Calculated properties

formula, symmetry, case, theory, result
RbBaPdTaO₆, F4̄3m, (110) face, r2SCAN+rVV10, E_surf 1.57 J/m²
Zn₃WO₆, Pa3̄, -, r2SCAN, magnetization M 0.00 μB per atom